Computed values

RPBE ΔSCF on r²SCAN+rVV10 geometries gives a Mo atom (in C4MoO4; bonded to 4 C, and to 2 Ti of the surface) of reacted Mo(CO)6 (split into C4MoO4 (on Ti), C (on Ti), O (on Ti) and CO (on Ti)) on bare Ti(0001) (coverage 0.84 per nm²) (remark: not checked against measurements; other products may be lower; less sure for a transition metal in a compound) a core-level Mo 3d5/2 binding-energy shift (relative to Mo bonded to 6 C in gaseous hexacarbonylmolybdenum, after adding the adsorbate-free surface's work function) of -2.59 eV.

HSE06 ΔSCF on r²SCAN+rVV10 geometries gives a Mo atom (in MoO2; bonded to 2 O, and to 2 Ge of the surface) of the adsorbed product of the step MoO2Cl* → MoO2* + Cl* (earlier: MoO2Cl2 dissociates at its bond to Cl) on clean (100) surface of germanium with p(2×2) ordering of buckled dimers (coverage 0.78 × 10¹⁴ cm⁻²) (remark: not checked against measurements; the product may have lower forms; less sure, as electrons probably drifted into a level that the hole pulls down; less sure for a transition metal in a compound) a core-level Mo 3d5/2 binding-energy shift (relative to Mo bonded to 2 O and 2 Cl in gaseous MoO2Cl2) of -6.36 eV.

r²SCAN ΔSCF on r²SCAN+rVV10 geometries predicts that a Mo atom (in a molecule with no bond to the surface; bonded to 12 C) of intact adsorbed Mo(C6H6)2 on a-Al2O3 with OH coverage of 7.2 nm⁻² (coverage 0.90 × 10¹⁴ cm⁻²) (remark: not checked against measurements; one small patch, and a learned potential made the glass; the surface is metastable, as it has a lower form; less sure for a transition metal in a compound) has a core-level Mo 3d5/2 binding-energy shift (relative to Mo bonded to 12 C in gaseous Mo(C6H6)2) of -0.51 eV, an initial-state part of the Mo 3d5/2 shift (relative to Mo bonded to 12 C in gaseous Mo(C6H6)2) of 0.21 eV and a final-state (screening) part of the Mo 3d5/2 shift (relative to Mo bonded to 12 C in gaseous Mo(C6H6)2) of -0.72 eV.

PBEsol ΔSCF on r²SCAN+rVV10 geometries predicts that a Mo atom (bonded to O and 4 Cl) of intact adsorbed MoOCl4 on hydrogen-passivated Si(100)-2×1 surface with a single H on every dimer atom (coverage 0.85 × 10¹⁴ cm⁻²) (remark: not checked against measurements; partly dissociated, with a bond stretched by over 18%; at best metastable, as a reacted form is lower; a bond of the surface opens; less sure, as electrons probably drifted into a level that the hole pulls down; about the mean of a spin-split line; less sure for a transition metal in a compound) has a core-level Mo 3d5/2 binding-energy shift (relative to Mo bonded to O and 4 Cl in gaseous MoOCl4) of -4.83 eV.